DFT results

reaction Ru(hfac)2(CO)2* + O* → Ru(hfac)(CO)2* + CF3C(O)2CHC(CF3)O* on Ru(0001), hfac: hexafluoroacetylacetonate by r2SCAN+rVV10//rev-vdW-DF2 (remark: the same calculation in rev-vdW-DF2 missed its lab check; only an estimate, as no saddle converged) => E_TS − E_IS, with the reactants adsorbed separately as the initial state 2.22 eV
step HI* + Br* → HBr* + I* on Mo(110) with a preadsorbed Br coverage of 6.2 nm⁻², periodic surface cell of 1.12 square nanometres by r2SCAN+rVV10//rev-vdW-DF2 (remark: the same calculation in rev-vdW-DF2 missed its lab check on clean surfaces' barriers; the layer rearranges into a higher form than its reference, and a lower one may exist; the path may rise further; only an estimate, as no saddle converged) => E_TS − E_IS, with the reactants adsorbed separately as the initial state 0.98 eV, reverse reaction barrier with respect to separately adsorbed products 0.97 eV
the reaction CHCHCHCHCO* + O* → CCHCHCHCO* + OH* on Rh(111) by RPBE//rev-vdW-DF2 => E_TS − E_IS, with the reactants adsorbed separately as the initial state 1.50 eV
CH3CH2C(O)CHCCHC* + O* -> CH3CH2C(O)CHCCC* + OH* on Ir (211) by optB88-vdW//rev-vdW-DF2 (remark: the same calculation in rev-vdW-DF2 missed its lab check) => E_TS − E_IS, with the reactants adsorbed separately as the initial state 2.15 eV
conversion of MoNI2* and H* to MoNI* and HI* on the mixed Mo–N termination of β-Mo2N(001) by optB88-vdW//rev-vdW-DF2 (remark: the same calculation in rev-vdW-DF2 missed its lab check; only an estimate, as no saddle converged) => E_TS − E_IS, with the reactants adsorbed separately as the initial state 1.91 eV
the reaction MoOCl4* + SiH3* → MoOCl3* + SiH3Cl* on Si-terminated hexagonal MoSi2(10-11) by RPBE//rev-vdW-DF2 (remark: close to its periodic image, so may depend on the cell's size; only an estimate, as no saddle converged; further bonds break past the saddle) => E_TS − E_IS, with the reactants adsorbed separately as the initial state 1.72 eV
CH3C(CH2)CH2* + O* -> CH3C(CH)CH2* + OH* on W (110) by RPBE//rev-vdW-DF2 => E_TS − E_IS, with the reactants adsorbed separately as the initial state 1.44 eV
reaction TiCpCl3* + Al(CH3)3* → Al(CH3)3Cl* + TiCpCl2* on Al-terminated Al3Ti(110) by r2SCAN+rVV10//rev-vdW-DF2 (remark: the same calculation in rev-vdW-DF2 missed its lab check; may include the slab's own magnetism; only an estimate, as no saddle converged) => E_TS − E_IS, with the reactants adsorbed separately as the initial state 0.75 eV